First-principles data

- diamond-cubic Ge (Fd-3m), C on Ge's site next to N on Ge's site, at the measured lattice, charge -2, spin 1/2, about C1 symmetry, nucleus: Ge with 4 Ge at 2.46 to 2.52 Å, 5.59 Å from the atom with the most spin: DD-PBE0 on HSE06 geometries (remark: probably depends on the cell's size; the isotropic part lacks core polarization) ⁷³Ge isotropic HF parameter a -11.3 MHz, ⁷³Ge axial hyperfine parameter b (defined by A∥ = a + 2b) -1.40 MHz
- zincblende Si0.5Ge0.5, Ta substituting for Si, an ordered alloy, charge 0, spin 1/2, about D2d symmetry, nucleus: Ge with 4 Si at 2.40 Å, 8.21 Å from the atom with the most spin, mean of 8 alike: r²SCAN on HSE06 geometries (remark: the isotropic part lacks core polarization) ⁷³Ge isotropic HF parameter a -0.67 MHz, ⁷³Ge axial hyperfine parameter b (defined by A∥ = a + 2b) -0.03 MHz
- rutile GeO2, Cr substituting for Ge, charge 0, spin 1, about D2h symmetry, nucleus: Ge with 6 O at 1.87 to 1.91 Å, 3.43 Å from the atom with the most spin, mean of 4 alike: r²SCAN on HSE06 geometries (remark: the isotropic part lacks core polarization) ⁷³Ge isotropic HF parameter a -2.07 MHz, ⁷³Ge axial hyperfine parameter b (defined by A∥ = a + 2b) -0.15 MHz